| crystal | system | functional | remark | barrier to hop into a neighbouring Cu vacancy [eV] |
|---|---|---|---|---|
| Mo_Cu substitutional defect in amorphous Cu50Ta50 | arithmetic mean over sites | PBEsol on r2SCAN geometries | not checked against measurements; a learned potential made the glass; only 1 site gave a value; sites were chosen for an easy hop of the host's atom | 1.02 |
| Al_Cu substitutional defect in amorphous Cu50Zr50 | arithmetic mean over sites | PBEsol on r2SCAN geometries | not checked against measurements; a learned potential made the glass; some hops end in hardly any well; only 2 sites gave a value; sites were chosen for an easy hop of the host's atom | 1.49 |